Computed values

Formula & Space group & Case & Theory & Remark & Result \\
\hline
InGa2P3 & Imm2 & - & PBEsol & without LO-TO splitting & ω_max(Γ) 374 cm^-1 \\
Ti2NbCo2Al3 & Pmm2 & -3.6% [100] uniaxial strain & PBE & - & atomic volume 14.5 Å³/atom \\